First-principles data

Crystal	Symmetry	Case	Method	Result	lab value
Np4SO3	Pm-3m	-	PBEsol	lattice constant a 4.961 Å	-
Cd6ZnSTe6	P1	Ga(Cd) center (site 3 of 6), substituted fraction x = 1/12	r2SCAN	lattice constant a 4.520 Å; lattice constant b 7.833 Å; lattice constant c 13.54 Å; mean distance from the doped site to its 4 nearest neighbours 2.765 Å; change in volume per atom 0.008 %	-
SiN2	Pa-3	Ru(Si) center, 12.5% Ru substitution	r2SCAN	lattice constant a 4.500 Å; mean distance from the doped site to its 6 nearest neighbours 2.012 Å; change in volume per atom 4.075 %	-
NaCl-type SnSe	-	Hf(Sn) center, 6.25% Hf substitution	r2SCAN	lattice constant a 6.008 Å; mean distance from the doped site to its 6 nearest neighbours 2.732 Å; change in volume per atom -0.343 %	-
SbSe2	P-1	-	r²SCAN+D3(BJ)	lattice constant a 4.027 Å; lattice constant b 5.978 Å; lattice constant c 7.933 Å; density 5.481 g/cm³; mean distance to the nearest neighbour 2.514 Å; mean distance from Sb to its 5 nearest neighbours 2.820 Å	-
9R-BaSiO3	-	-	r2SCAN	lattice constant a 5.551 Å; lattice constant c 19.98 Å; density 5.983 g/cm³; mean distance to the nearest neighbour 2.009 Å; mean distance from Si to its 6 nearest neighbours 1.826 Å	BaSiO3 (orthorhombic, P212121): density 4.399 g/cm³ (298 K)
BaSrGeSe4	P21/m	Pb substituting for Ge, 1 in 4	r2SCAN	lattice constant a 7.183 Å; lattice constant b 7.150 Å; lattice constant c 8.858 Å; mean distance from the doped site to its 4 nearest neighbours 2.590 Å; change in volume per atom 2.184 %	-
CsCaAt3	P63/mmc	-	r2SCAN	lattice constant a 8.712 Å; lattice constant c 7.709 Å	-